With optB88-vdW, we obtain for F<sub>2</sub>INbO<sub>4</sub> [P1] (remark: doubtful) a hole mass (harmonic mean over directions) of 2.065 m_e. With PBEsol+U, we obtain for Ag<sub>3</sub>LiS<sub>4</sub>Ti [P-43m] a hole mass (harmonic mean over directions) of 0.649 m_e, a shear modulus (Hill average) of 12.77 GPa, a Young's modulus (Hill average) of 34.36 GPa, an elastic constant C11 of 68.46 GPa, an elastic constant C12 of 21.26 GPa and an elastic constant C44 of 8.25 GPa. Calculations on In2Cu2SeSTe2 [C2] with hybrid DFT (HSE06) yield a hole mass (harmonic mean over directions) of 0.276 m_e. Calculations on indium(III) phosphate (InPO<sub>4</sub>) [I-4] with DFT-PBEsol (remark: doubtful) yield a hole mass (harmonic mean over directions) of 4.134 m_e. With HLE16, we obtain for BaGaO<sub>5</sub>Ta [C2/c] a hole mass (harmonic mean over directions) of 3.504 m_e. With DFT (r2SCAN), we obtain for LiNaO<sub>4</sub>Te [I-4] (remark: doubtful) a hole mass (harmonic mean over directions) of 7.649 m_e. Calculations on Ga4AlAs3N2 [C2] with DFT (LDA) yield a hole mass (harmonic mean over directions) of 0.864 m_e and an energy of mixing from Ga4AlN5 and Ga4AlAs5 in the I-4 structure of 158.3 meV/atom. With BLYP, we obtain for AcK<sub>2</sub>S<sub>4</sub>Sb [P2/m] (remark: doubtful) a hole mass (harmonic mean over directions) of 1.246 m_e. Calculations on AgAsLi<sub>2</sub>S<sub>4</sub> [I-42m] with DFT (r2SCAN) yield a hole mass (harmonic mean over directions) of 1.284 m_e. With DFT-PBEsol, we obtain for AsBiCa<sub>4</sub>O [I4mm] a hole mass (harmonic mean over directions) of 0.256 m_e, a shear modulus (Hill average) of 35.63 GPa, a Young's modulus (Hill average) of 86.63 GPa, an elastic constant C11 of 108.5 GPa and an elastic constant C12 of 29.09 GPa. With DFT (LDA), we obtain for BiCsLi<sub>4</sub>RbSb [Pmm2] (remark: doubtful) a hole mass (harmonic mean over directions) of 0.260 m_e. With DFT (r2SCAN), we obtain for B<sub>2</sub>HfO<sub>6</sub>Sr [R-3c] (remark: doubtful) a hole mass (harmonic mean over directions) of 2.341 m_e. With r²SCAN+rVV10, we obtain for In<sub>2</sub>SbScTe<sub>6</sub> [Pm] (remark: doubtful) a hole mass (harmonic mean over directions) of 0.267 m_e. Calculations on BiNa<sub>2</sub>S<sub>4</sub>Sc [P2/m] with DFT-PBEsol (remark: doubtful) yield a hole mass (harmonic mean over directions) of 0.752 m_e. Calculations on AlHfIrSr [F-43m] with DFT (r2SCAN) yield a hole mass (harmonic mean over directions) of 0.374 m_e and a median energy of the optical transitions of 2.494 eV. With OFR2, we obtain for Cu2CaGeSe4 [I-42m] a hole mass (harmonic mean over directions) of 0.735 m_e. With r²SCAN+rVV10, we obtain for In<sub>4</sub>P<sub>4</sub>SeZn [R3m] a hole mass (harmonic mean over directions) of 0.214 m_e. With BLYP, we obtain for Br<sub>3</sub>ClCs<sub>2</sub>Pd [Amm2] (remark: doubtful) a hole mass (harmonic mean over directions) of 4.787 m_e. With DFT (r2SCAN), we obtain for GeSi<sub>9</sub> [Imm2] a hole mass (harmonic mean over directions) of 0.210 m_e, a shear modulus (Hill average) of 68.20 GPa, a Young's modulus (Hill average) of 165.1 GPa, a Poisson's ratio (Hill average) of 0.210 and a Vickers hardness (empirical estimate) of 10.30 GPa. With PBEsol+D3(BJ), we obtain for Al<sub>2</sub>As<sub>3</sub>Ga<sub>2</sub>Sb [Cmm2] a hole mass (harmonic mean over directions) of 0.115 m_e. With r²SCAN+D3(BJ), we obtain for Hf<sub>3</sub>SSe<sub>5</sub> [P3m1] a hole mass (harmonic mean over directions) of 0.285 m_e. Calculations on Be<sub>4</sub>SeTe<sub>3</sub> [P-4m2] with DFT (r2SCAN) yield a hole mass (harmonic mean over directions) of 0.316 m_e. Calculations on BaSrCaB2O6 [Cm] with TASK (remark: doubtful) yield a hole mass (harmonic mean over directions) of 1.994 m_e. With DFT (r2SCAN), we obtain for strontium pyroniobate (Sr<sub>2</sub>Nb<sub>2</sub>O<sub>7</sub>) [C2/m] a hole mass (harmonic mean over directions) of 1.988 m_e. With MS-B86bl, we obtain for SrMgS2O8 [P-3m1] (remark: doubtful) a hole mass (harmonic mean over directions) of 2.531 m_e. Calculations on CdLi<sub>2</sub>MgN<sub>2</sub> [R3m] with DFT-PBEsol yield a hole mass (harmonic mean over directions) of 0.340 m_e, a shear modulus (Hill average) of 56.22 GPa, a Young's modulus (Hill average) of 141.8 GPa, an elastic constant C11 of 168.0 GPa and an elastic constant C12 of 44.94 GPa. Calculations on NbOClBr2 [C2] with rVV10 (remark: doubtful) yield a hole mass (harmonic mean over directions) of 2.031 m_e. Calculations on Cd6Se2TeS3 [P1] with DFT (LDA) yield a hole mass (harmonic mean over directions) of 0.168 m_e. Calculations on CaCdO<sub>2</sub> [Pnma] with DFT-PBEsol yield a hole mass (harmonic mean over directions) of 1.419 m_e. With hybrid DFT (HSE06), we obtain for In<sub>2</sub>LaO<sub>6</sub>Sc [R-3] (remark: doubtful) a hole mass (harmonic mean over directions) of 2.213 m_e. Calculations on AgK<sub>5</sub>O<sub>2</sub>Po [P4/mmm] with r²SCAN+D3(BJ)-ATM yield a hole mass (harmonic mean over directions) of 1.551 m_e. With LAK, we obtain for Be2SnGeP4 [I-4] a hole mass (harmonic mean over directions) of 0.273 m_e.